[HSE06] Hg3S2Se (Immm, #71), in the Cd3S2Se lattice: N(E) within ~0.2 eV of EF = 0.326 states/eV per atom